Sm2BiO2 (I4/mmm) was studied in r2SCAN+rVV10, where its min. plasma freq. over all directions equals 0.25 eV, its maximum plasma frequency over all directions equals 5.61 eV, its ω_p (E ∥ a) equals 5.61 eV, its ω_p,b equals 5.61 eV, its c-axis plasma energy ħω_p equals 0.25 eV and its RMS Fermi velocity v_F,rms equals 11.61 10⁵ m/s.
HfTi2C3 (Immm) was studied in DFT (r2SCAN), where its min. plasma freq. over all directions equals 3.62 eV, its maximum plasma frequency over all directions equals 3.66 eV, its RMS Fermi velocity v_F,rms equals 6.52 10⁵ m/s, its product of bulk resistivity and electron mean free path equals 25.4 10⁻¹⁶ Ω m², its (ρλ)_min (best transport axis) equals 24.9 10⁻¹⁶ Ω m² and its ρλ along the worst axis equals 25.8 10⁻¹⁶ Ω m².
tetragonal Fe2B (I4/mcm) was studied in DFT (r2SCAN), where its min. plasma freq. over all directions equals 4.34 eV, its maximum plasma frequency over all directions equals 4.46 eV, its ω_p (E ∥ a) equals 4.34 eV, its ω_p,b equals 4.34 eV, its c-axis plasma energy ħω_p equals 4.46 eV and its RMS Fermi velocity v_F,rms equals 3.57 10⁵ m/s.
Within DFT (r2SCAN), NdScSi (I4/mmm) is found to have a min. plasma freq. over all directions of 1.58 eV, a maximum plasma frequency over all directions of 2.48 eV, an RMS Fermi velocity v_F,rms of 2.94 10⁵ m/s, a product of bulk resistivity and electron mean free path of 31.9 10⁻¹⁶ Ω m², a (ρλ)_min (best transport axis) of 25.4 10⁻¹⁶ Ω m² and a ρλ along the worst axis of 65.1 10⁻¹⁶ Ω m².
Within DFT (r2SCAN), Zr3Sn4Sb2 (C2) is found to have a min. plasma freq. over all directions of 3.55 eV, a maximum plasma frequency over all directions of 3.76 eV, an ω_p (E ∥ a) of 3.75 eV, an ω_p,b of 3.55 eV, a c-axis plasma energy ħω_p of 3.70 eV and an RMS Fermi velocity v_F,rms of 6.05 10⁵ m/s.
Hf2MoSi2 (P4/mbm) was studied in DFT (r2SCAN), where its min. plasma freq. over all directions equals 2.41 eV, its maximum plasma frequency over all directions equals 2.51 eV, its ω_p (E ∥ a) equals 2.51 eV, its ω_p,b equals 2.51 eV, its c-axis plasma energy ħω_p equals 2.41 eV and its RMS Fermi velocity v_F,rms equals 3.81 10⁵ m/s.
Bi4SeS2 (R-3m) was studied in r2SCAN+D4, where its min. plasma freq. over all directions equals 0.81 eV, its maximum plasma frequency over all directions equals 1.54 eV, its ω_p (E ∥ a) equals 1.54 eV, its ω_p,b equals 1.54 eV, its c-axis plasma energy ħω_p equals 0.81 eV and its RMS Fermi velocity v_F,rms equals 4.23 10⁵ m/s.
Zr2AlN (P63/mmc) was studied in DFT (r2SCAN), where its min. plasma freq. over all directions equals 3.77 eV, its maximum plasma frequency over all directions equals 4.27 eV, its ω_p (E ∥ a) equals 4.27 eV, its ω_p,b equals 4.27 eV, its c-axis plasma energy ħω_p equals 3.77 eV and its RMS Fermi velocity v_F,rms equals 5.33 10⁵ m/s.